Compound & Symmetry & Case & Functional & Result \\
\hline
AlIn$_4$P$_2$Sb$_3$ (010) & Imm2, orthorhombic & 6.6 Å thick film & hybrid DFT (HSE06) & calculated minimum vertical band gap 0.792 eV \\
TiZr$_2$S$_4$Se$_2$ & Cm, monoclinic & free-standing 2D crystal, 2L & HSE03 & calculated minimum vertical band gap 1.119 eV \\
ordered In$_{0.4}$Al$_{0.6}$P & C2, monoclinic & - & HSEsol & calculated minimum vertical band gap 2.751 eV \\
PdNaKSe$_2$ (110) & Cmc2$_1$, orthorhombic & 14.3 Å thick film & HISS & calculated minimum vertical band gap 0.189 eV \\
Ag2ClBr & Fmm2 & (100) surface, 16.8 Å film & DFT (r2SCAN) & calculated minimum vertical band gap 1.886 eV \\
Zr$_3$S$_2$Se$_4$ & C2/m, monoclinic & free-standing 2D crystal, 3L & HSE06+D3(BJ) & calculated minimum vertical band gap 1.370 eV; hole effective mass (harmonic mean over directions) 0.210 m_0 \\
GaBiO$_3$ (001) & P2$_1$/c, monoclinic & 7.5 Å thick film & hybrid DFT (HSE06) & calculated minimum vertical band gap 4.412 eV \\
NaBTiO$_4$ (100) & I$\bar{4}$, tetragonal & 7.4 Å thick film & DFT-PBEsol & calculated minimum vertical band gap 1.021 eV \\